First-principles data

We ran DD-RSH-CAM on Ir on Li's site in ferroelectric LiNbO3 (R3c) (remark: spin-orbit coupling matters here, and is left out; less sure for a partly filled d or f shell) and found that its transition level above valence band (+2/-2) is 5.00 eV, its transition level below conduction band (+2/-2) is 1.20 eV, its transition level above valence band (-2/-3) is 5.38 eV, its transition level below conduction band (-2/-3) is 0.81 eV, its transition level above valence band (-3/-4) is 5.66 eV and its transition level below conduction band (-3/-4) is 0.53 eV.
We ran DD-RSH-CAM on W in an interstitial position (W_i) in Al2MgO4 spinel (Fd-3m) (remark: a lower state may be missing; spin-orbit coupling matters here, and is left out; less sure for a partly filled d or f shell; a charge may not be stable; the host's gap may be too wide; this method missed its lab check) and found that its transition level above valence band (0/-1) is 7.90 eV, its transition level below conduction band (0/-1) is 1.34 eV, its transition level above valence band (-1/-2) is 8.09 eV and its transition level below conduction band (-1/-2) is 1.14 eV.